Formula & Symmetry & Functional & Calculated band gap E$_g$ [eV] & experiment \\
\hline
cubic ZnPtPdMg & F$\bar{4}$3m & DFT-r2SCAN & 0.00 & - \\
trigonal RuLiKCl$_6$ & P$\bar{3}$1c & r2SCAN+rVV10 & 0.40 & - \\
ZnAl2S4 & I-42m & DFT-HSE06 & 4.06 & ZnAl2S4 (spinel, Fd-3m): band gap 3.42 eV \\
monoclinic dichromium nitride & P2/c & DFT-HSE06 & 0.57 & Cr2N (P-31m): band gap 0 eV (metallic, no gap) \\
RaYbCuS3 & Cmcm & DFT-HSE06 & 1.39 & - \\
monoclinic CuBa$_2$As$_2$ & C2/m & DFT-HSE06 & 0.38 & - \\
tetragonal MnMgSe$_2$ & P$\bar{4}$m2 & DFT-HSE06 & 3.51 & - \\
LiPbInO4 & Imma, no. 74 & DFT-HSE06 & 2.59 & - \\
tetragonal RhCoFeV & I$\bar{4}$m2 & DFT-r2SCAN & 0.00 & - \\
rhombohedral PuCd$_2$AgO$_6$ & R3 & r2SCAN+U & 0.84 & - \\
tetragonal In$_5$PtBa & P4/mmm & DFT-r2SCAN & 0.00 & - \\
orthorhombic PaNa$_3$Se$_4$ & Cmmm & r2SCAN+rVV10 & 1.41 & - \\